First-principles data

r²SCAN predicts that In₂Pd₂Ti₃ (R3̄m, #166) has an unscreened plasma energy of the conduction electrons of 2.36 eV, a lowest bare plasma energy over all polarisations of 2.28 eV, a lowest-energy plasmon of 12.71 eV, a solar energy absorption of an opaque layer of 47 %, a T_vis of a 10 nm film of 25 % and a hyperbolic bandwidth of 0.00 eV.

r²SCAN predicts that PbIn₂AgBa (I4mm, #107) has an unscreened plasma energy of the conduction electrons of 3.71 eV, a lowest bare plasma energy over all polarisations of 2.04 eV, a lowest-energy plasmon of 10.22 eV, a plasmonic quality factor −ε1/ε2 at 633 nm of 0.23, a solar energy absorption of an opaque layer of 39 % and a T_vis of a 10 nm film of 19 %.

r²SCAN predicts that In₃Au₂IrY₃ (P6̄2m, #189) has an unscreened plasma energy of the conduction electrons of 3.61 eV, a lowest bare plasma energy over all polarisations of 2.76 eV, a lowest-energy plasmon of 12.75 eV, a solar energy absorption of an opaque layer of 47 %, a T_vis of a 10 nm film of 23 % and a hyperbolic bandwidth of 0.00 eV.

r²SCAN predicts that Zn₄Ag₃Ca₂ (Fmmm, #69) has an unscreened plasma energy of the conduction electrons of 5.35 eV, a lowest bare plasma energy over all polarisations of 5.13 eV, a lowest-energy plasmon of 10.04 eV, a plasmonic quality factor −ε1/ε2 at 633 nm of 1.8, a solar energy absorption of an opaque layer of 19 % and a T_vis of a 10 nm film of 33 %.

r²SCAN gives In₃AuNi₂Mg₃ (P6̄2m, #189) an unscreened plasma energy of the conduction electrons of 4.73 eV, a lowest bare plasma energy over all polarisations of 4.45 eV, a lowest-energy plasmon of 11.43 eV, a plasmonic quality factor −ε1/ε2 at 633 nm of 0.04, a solar energy absorption of an opaque layer of 34 % and a T_vis of a 10 nm film of 18 %.

r²SCAN predicts that Pd₂IrRh₅ (I4/mmm, #139) has an unscreened plasma energy of the conduction electrons of 6.67 eV, a lowest bare plasma energy over all polarisations of 6.01 eV, a lowest-energy plasmon of 8.77 eV, a plasmonic quality factor −ε1/ε2 at 633 nm of 1.2, a solar energy absorption of an opaque layer of 17 % and a T_vis of a 10 nm film of 12 %.

r²SCAN predicts that ScNiRh2 (P4/mmm) has an unscreened plasma energy of the conduction electrons of 5.21 eV, a lowest-energy plasmon of 10.07 eV, a plasmonic quality factor −ε1/ε2 at 633 nm of 0.36, a solar energy absorption of an opaque layer of 35 %, a T_vis of a 10 nm film of 25 % and a hyperbolic bandwidth of 0.00 eV.

r²SCAN predicts that NiTi₂Zr (Cmcm, #63) has an unscreened plasma energy of the conduction electrons of 2.99 eV, a lowest bare plasma energy over all polarisations of 2.29 eV, a lowest-energy plasmon of 15.62 eV, a plasmonic quality factor −ε1/ε2 at 633 nm of 0.03, a solar energy absorption of an opaque layer of 41 % and a T_vis of a 10 nm film of 20 %.

r²SCAN gives SrP₅ (P2₁/m, #11) an unscreened plasma energy of the conduction electrons of 1.92 eV, a lowest bare plasma energy over all polarisations of 0.88 eV, a lowest-energy plasmon of 16.08 eV, a threshold photon energy ħω_ib for interband absorption of 0.49 eV, a solar energy absorption of an opaque layer of 72 % and a T_vis of a 10 nm film of 58 %.

r²SCAN gives ZnAuPt (Amm2, #38) an unscreened plasma energy of the conduction electrons of 5.84 eV, a lowest bare plasma energy over all polarisations of 4.57 eV, a plasmonic quality factor −ε1/ε2 at 633 nm of 0.36, a solar energy absorption of an opaque layer of 37 %, a T_vis of a 10 nm film of 27 % and a hyperbolic bandwidth of 0.00 eV.

r²SCAN predicts that AlZnCu₂La (I4̄m2, #119) has an unscreened plasma energy of the conduction electrons of 5.05 eV, a lowest bare plasma energy over all polarisations of 4.19 eV, a lowest-energy plasmon of 12.78 eV, a plasmonic quality factor −ε1/ε2 at 633 nm of 0.36, a solar energy absorption of an opaque layer of 32 % and a T_vis of a 10 nm film of 30 %.

r²SCAN predicts that Pt12Cu3Al (P4/mmm) has an unscreened plasma energy of the conduction electrons of 5.21 eV, a lowest bare plasma energy over all polarisations of 5.00 eV, a lowest-energy plasmon of 22.64 eV, a plasmonic quality factor −ε1/ε2 at 633 nm of 0.80, a solar energy absorption of an opaque layer of 25 % and a T_vis of a 10 nm film of 20 %.

r²SCAN predicts that Ga₂Zn₂ScTh (P3̄m1, #164) has an unscreened plasma energy of the conduction electrons of 3.57 eV, a lowest bare plasma energy over all polarisations of 3.06 eV, a lowest-energy plasmon of 14.14 eV, a plasmonic quality factor −ε1/ε2 at 633 nm of 0.06, a solar energy absorption of an opaque layer of 44 % and a T_vis of a 10 nm film of 24 %.

r²SCAN gives La3Pd7Ge4 (C2/m) an unscreened plasma energy of the conduction electrons of 2.67 eV, a lowest bare plasma energy over all polarisations of 2.33 eV, a lowest-energy plasmon of 12.98 eV, a solar energy absorption of an opaque layer of 46 %, a T_vis of a 10 nm film of 27 % and a hyperbolic bandwidth of 0.00 eV.

r²SCAN predicts that ZrPb₄Sb₃O₁₃ (R3m, #160) has an unscreened plasma energy of the conduction electrons of 2.33 eV, a lowest-energy plasmon of 1.00 eV, a transparency bandwidth above the plasmon resonance of 2.48 eV, a solar energy absorption of an opaque layer of 80 %, a T_vis of a 10 nm film of 91 % and a hyperbolic bandwidth of 0.00 eV.

r2SCAN+rVV10 gives NbZrSe₄ (P2/m, #10) an unscreened plasma energy of the conduction electrons of 3.20 eV, a lowest bare plasma energy over all polarisations of 1.15 eV, a lowest-energy plasmon of 19.71 eV, a solar energy absorption of an opaque layer of 62 %, a T_vis of a 10 nm film of 51 % and a hyperbolic bandwidth of 0.35 eV.